Calculated properties

When orthorhombic Ta2VNbO10 [Amm2] (pressure: 15 GPa) is calculated with PBE (remark: doubtful), the conduction-band effective mass is 1.96 m_e.
We ran r2SCAN on orthorhombic Cd6SeSTe4 [C222] and found that its conduction-band effective mass is 0.09 m_e.